DFT results

Formula	Space group	Case	Theory	Remark	Electron affinity [eV]	experiment
hexagonal CdTe(10-10) slab	-	12.1 Å thick layer	HSE06@PBE	-	3.91	CdTe (F-43m): electron affinity 4.28 eV (p-type)
monoclinic SnPtS2Se2	Pm, no. 6	nanosheet, 2-layer	rev-vdW-DF2	doubtful	5.36	-
delta-GaSe	P63mc	sheet, 4 layers	r²SCAN+D3(BJ)	-	3.76	GaSe (phase not stated): electron affinity 3.35 eV
tetragonal Cd3F2Br4(1 0 0) slab	I4/mmm, no. 139	12.2 Å thick layer	PBE	-	5.23	-
monoclinic WMoTe4	C2/m, no. 12	nanosheet, 1L nanosheet	HSE06@PBE	-	3.26	-
rhombohedral GaAlO3(11-20) slab	R-3, no. 148	9.8 Å thick layer	PBE	-	4.68	-
trigonal K2Sn2AsSb(11-20) slab	P3m1, no. 156	8.7 Å thick layer	PBE0@PBE	-	1.40	-
monoclinic SnGeSb4Te8	Cm, no. 8	nanosheet, 1L nanosheet	PBE+D3(BJ)	doubtful	4.71	-